Simulation summary

## amorphous mixed oxide of indium, gallium and zinc in the atomic proportions 1:1:2, O atom (bonded to 1 In and 3 Zn; 3.52 Å from the defect) at interstitial H (charge +1; as a hydroxyl; nearest metals Zn at 2.3 Å, In at 2.5 Å, Zn at 2.6 Å, In at 2.7 Å and Zn at 3.2 Å)
r²SCAN results
remark: such values missed their lab check; a learned potential made the glass
oxygen-17 quadrupolar coupling C_Q: 1.24 MHz
asymmetry parameter η of the electric field gradient tensor: 0.20

## amorphous mixed oxide of indium, gallium and zinc in the atomic proportions 2:1:1, O atom (neighbours Ga at 1.88 Å (which has 4 O), In at 2.12 Å (5 O), In at 2.27 Å (6 O), In at 2.51 Å (5 O); 2.84 Å from the defect) at an O vacancy holding one H (charge +1; as H on metal; the missing O was bonded to 3 In and 1 Ga; nearest metals In at 2.0 Å, Ga at 2.0 Å, In at 2.7 Å, In at 3.3 Å and Ga at 3.6 Å)
HSE06 on r2SCAN geometries results
remark: such values missed their lab check; a learned potential made the glass
oxygen-17 quadrupolar coupling C_Q: -1.69 MHz
asymmetry parameter η of the electric field gradient tensor: 0.85

## amorphous InGaZnO4, O atom (bonded to 1 In, 2 Ga and 1 Zn; 3.63 Å from the defect) at interstitial H (charge -1; as a hydroxyl; nearest metals Ga at 2.5 Å, Ga at 2.7 Å, In at 2.8 Å, Ga at 3.2 Å and Zn at 3.2 Å)
r²SCAN results
remark: such values missed their lab check; a learned potential made the glass; it may ionize in a larger cell; metals trap two of the electrons, and in HSE06 such forms are almost never as stable as charge +1; includes a lasting rearrangement of the glass
oxygen-17 quadrupolar coupling C_Q: -2.35 MHz
asymmetry parameter η of the electric field gradient tensor: 0.26

## amorphous mixed oxide of indium, gallium and zinc in the atomic proportions 1:2:1, O atom (bonded to 2 Ga and 1 Zn at 1.83 to 2.09 Å), quenched structure 2, no defects
r2SCAN with semicore states results
remark: such values missed their lab check; a learned potential made the glass
oxygen-17 quadrupolar coupling C_Q: 4.07 MHz

## amorphous mixed oxide of indium, gallium and zinc in the atomic proportions 2:3:1, O atom (bonded to 1 In, 1 Ga and 1 Zn; 3.52 Å from the defect) at an O vacancy holding one H (charge +1; as H on metal; the missing O was bonded to 2 In, 1 Ga and 1 Zn; nearest metals Ga at 1.8 Å, In at 2.1 Å, Zn at 2.5 Å, In at 2.5 Å and In at 3.6 Å)
LAK on r2SCAN geometries results
remark: such values missed their lab check; a learned potential made the glass
oxygen-17 quadrupolar coupling C_Q: 5.04 MHz

## amorphous indium-gallium oxide (3:1 In:Ga), O atom (neighbours Ga at 1.98 Å (which has 4 O), In at 2.13 Å (5 O), In at 2.24 Å (6 O), In at 2.25 Å (6 O); 2.62 Å from the defect) at an O vacancy holding two H (charge 0; as two H on metals; the missing O was bonded to 2 In and 2 Ga; nearest metals Ga at 2.1 Å, In at 2.1 Å, Ga at 2.2 Å, In at 2.5 Å and Ga at 3.3 Å)
HSE06 on r2SCAN geometries results
remark: such values missed their lab check; a learned potential made the glass
oxygen-17 quadrupolar coupling C_Q: 2.31 MHz
asymmetry parameter η of the electric field gradient tensor: 0.37

## amorphous mixed oxide of indium, gallium and zinc in the atomic proportions 2:1:2, O atom (bonded to 1 In, 1 Ga and 2 Zn at 1.84 to 2.27 Å), quenched structure 1, no defects
r²SCAN results
remark: such values missed their lab check; a learned potential made the glass
oxygen-17 quadrupolar coupling C_Q: -3.96 MHz
asymmetry parameter η of the electric field gradient tensor: 0.62

## amorphous mixed oxide of indium, gallium and zinc in the atomic proportions 5:1:3, O atom (bonded to 3 In and 1 Zn at 2.09 to 2.30 Å), quenched structure 2, no defects
HSE06 on r2SCAN geometries results
remark: such values missed their lab check; a learned potential made the glass
oxygen-17 quadrupolar coupling C_Q: 3.91 MHz

## amorphous In-Ga-Zn oxide (In:Ga:Zn = 4:1:1), O atom (bonded to 3 In at 2.06 to 2.13 Å), defect-free, quenched sample 1
r2SCAN with semicore states results
remark: such values missed their lab check; a learned potential made the glass
oxygen-17 quadrupolar coupling C_Q: 4.06 MHz

## amorphous indium-zinc oxide (1:1 In:Zn), O atom (bonded to 4 In; 3.59 Å from the defect) at an O vacancy (charge +2; the missing O was bonded to 3 In; nearest metals In at 1.9 Å, In at 2.1 Å, In at 2.6 Å, Zn at 2.9 Å and Zn at 3.3 Å)
HSE06 on r2SCAN geometries results
remark: such values missed their lab check; a learned potential made the glass
oxygen-17 quadrupolar coupling C_Q: -2.57 MHz

## amorphous indium-gallium oxide (1:1 In:Ga), O atom (bonded to 1 In and 2 Ga at 1.81 to 2.22 Å), quenched structure 4, no defects
HSE06 on r2SCAN geometries results
remark: such values missed their lab check; a learned potential made the glass
oxygen-17 quadrupolar coupling C_Q: 6.17 MHz

## non-crystalline In2O3, O atom (bonded to 4 In; 3.18 Å from the defect) at an O vacancy (charge 0; the missing O was bonded to 3 In; nearest metals In at 1.5 Å, In at 2.0 Å, In at 2.3 Å, In at 3.4 Å and In at 3.6 Å)
LAK on r2SCAN geometries results
remark: such values missed their lab check; a learned potential made the glass; it may ionize in a larger cell
oxygen-17 quadrupolar coupling C_Q: -1.84 MHz

## amorphous In-Ga-Zn oxide (In:Ga:Zn = 4:2:3), O atom (bonded to 3 In and 1 Ga at 1.92 to 2.30 Å), defect-free, quenched sample 4
LAK on r2SCAN geometries results
remark: such values missed their lab check; a learned potential made the glass
oxygen-17 quadrupolar coupling C_Q: 1.98 MHz

## amorphous mixed oxide of indium, gallium and zinc in the atomic proportions 2:2:1, O atom (bonded to 1 In, 1 Ga and 1 Zn at 1.79 to 2.05 Å), quenched structure 2, no defects
LAK on r2SCAN geometries results
remark: such values missed their lab check; a learned potential made the glass
oxygen-17 quadrupolar coupling C_Q: 5.14 MHz

## amorphous indium-zinc oxide (2:1 In:Zn), O atom (bonded to 4 In at 2.19 to 2.22 Å), quenched structure 2, no defects
HSE06 on r2SCAN geometries results
remark: such values missed their lab check; a learned potential made the glass
oxygen-17 quadrupolar coupling C_Q: -1.94 MHz

## amorphous indium-zinc oxide (5:1 In:Zn), O atom (of a hydroxyl; neighbours In at 2.13 Å (which has 6 O), In at 2.42 Å (5 O), In at 2.50 Å (6 O), In at 2.62 Å (5 O); H at 1.014 Å; 1.01 Å from the defect) at interstitial H (charge -1; as a hydroxyl; nearest metals In at 2.5 Å, In at 2.6 Å, In at 2.6 Å, In at 2.7 Å and In at 3.0 Å)
r²SCAN results
remark: such values missed their lab check; a learned potential made the glass; it may ionize in a larger cell; metals trap two of the electrons, and in HSE06 such forms are almost never as stable as charge +1; includes a lasting rearrangement of the glass
oxygen-17 quadrupolar coupling C_Q: -3.96 MHz
asymmetry parameter η of the electric field gradient tensor: 0.15

## amorphous mixed oxide of indium, gallium and zinc in the atomic proportions 2:1:3, O atom (bonded to 3 In and 1 Zn at 1.96 to 2.22 Å), quenched structure 1, no defects
r²SCAN results
remark: such values missed their lab check; a learned potential made the glass
oxygen-17 quadrupolar coupling C_Q: -2.20 MHz
asymmetry parameter η of the electric field gradient tensor: 0.83

## amorphous gallium-zinc oxide (1:5 Ga:Zn), O atom (bonded to 2 Ga and 1 Zn; 2.90 Å from the defect) at an O vacancy holding one H (charge +1; as H on metal; the missing O was bonded to 2 Ga and 1 Zn; nearest metals Ga at 1.7 Å, Zn at 1.8 Å, Ga at 3.0 Å, Zn at 3.5 Å and Zn at 3.5 Å)
HSE06 on r2SCAN geometries results
remark: such values missed their lab check; a learned potential made the glass; includes a lasting rearrangement of the glass
oxygen-17 quadrupolar coupling C_Q: 5.22 MHz

## amorphous mixed oxide of indium, gallium and zinc in the atomic proportions 10:1:1, O atom (bonded to 4 In; 3.16 Å from the defect) at an O vacancy holding two H (charge +2; as one H on metal and a hydroxyl; the missing O was bonded to 3 In and 1 Zn; nearest metals In at 1.9 Å, In at 2.3 Å, Zn at 2.6 Å, In at 2.8 Å and In at 3.4 Å)
LAK on r2SCAN geometries results
remark: such values missed their lab check; a learned potential made the glass
oxygen-17 quadrupolar coupling C_Q: -1.17 MHz

## amorphous Ga-Zn oxide (Ga:Zn = 1:1), O atom (bonded to 2 Ga and 1 Zn; 3.00 Å from the defect) at an O vacancy holding one H (charge +1; as H on metal; the missing O was bonded to 2 Ga and 2 Zn; nearest metals Zn at 1.8 Å, Zn at 2.0 Å, Ga at 2.5 Å, Zn at 3.0 Å and Ga at 3.0 Å)
LAK on r2SCAN geometries results
remark: such values missed their lab check; a learned potential made the glass
oxygen-17 quadrupolar coupling C_Q: 4.40 MHz

## amorphous mixed oxide of indium, gallium and zinc in the atomic proportions 1:3:2, O atom (bonded to 3 Ga at 1.85 to 1.86 Å), quenched structure 7, no defects
HSE06 on r2SCAN geometries results
remark: such values missed their lab check; a learned potential made the glass
oxygen-17 quadrupolar coupling C_Q: 5.79 MHz

## non-crystalline Ga2O3, O atom (neighbours Ga at 1.84 Å (which has 4 O), Ga at 1.87 Å (4 O), Ga at 2.08 Å (5 O); 3.33 Å from the defect) at an O vacancy (charge +2; the missing O was bonded to 3 Ga; nearest metals Ga at 2.2 Å, Ga at 2.3 Å, Ga at 2.7 Å, Ga at 3.3 Å and Ga at 3.8 Å)
r²SCAN results
remark: such values missed their lab check; a learned potential made the glass
oxygen-17 quadrupolar coupling C_Q: 5.34 MHz
asymmetry parameter η of the electric field gradient tensor: 0.42

## amorphous mixed oxide of indium, gallium and zinc in the atomic proportions 1:3:6, O atom (bonded to 2 In and 1 Zn at 1.90 to 2.08 Å), quenched structure 1, no defects
r²SCAN results
remark: such values missed their lab check; a learned potential made the glass; the sign means little, as η is near 1
oxygen-17 quadrupolar coupling C_Q: 4.59 MHz
asymmetry parameter η of the electric field gradient tensor: 0.90